DFT results

Task: estimate the r2SCAN+rVV10 result for Bi2MgTiO6 [R3].
Answer: bulk modulus 109 GPa

Task: estimate the r²SCAN result for primitive tetragonal Rh<sub>4</sub>YB<sub>4</sub>.
Answer: bulk modulus 243 GPa

Q: What does r2SCAN+U give for V<sub>4</sub>Zn<sub>2</sub>O<sub>9</sub> [C2/c]?
A: The bulk modulus is 102 GPa.

Q: What does r²SCAN give for MgMo3S4 [P1]?
A: The bulk modulus is 81 GPa.

Q: What does r²SCAN give for FeY<sub>6</sub>Sb<sub>2</sub> [P-62m]?
A: The bulk modulus is 61 GPa.

Q: What does r2SCAN+rVV10 give for paraelectric SbSI [Pnma]?
A: The bulk modulus is 22 GPa.

Q: What does r²SCAN give for WBi<sub>6</sub>O<sub>12</sub> [R-3]?
A: The bulk modulus is 67 GPa.

Q: What does r²SCAN give for Cu2SiS3 [Cmc21]?
A: The bulk modulus is 88 GPa.

Q: What does r²SCAN give for monoclinic Mo<sub>2</sub>HfO<sub>8</sub> [C2/c]?
A: The bulk modulus is 107 GPa.

Task: estimate the r²SCAN result for HfMgF<sub>6</sub> [Fm-3m].
Answer: bulk modulus 83 GPa

Q: What does r²SCAN give for GaPd<sub>2</sub>CeSi [P4/nmm]?
A: The bulk modulus is 117 GPa.

Task: estimate the r²SCAN result for TaVSi [Fmmm] (no spin).
Answer: bulk modulus 209 GPa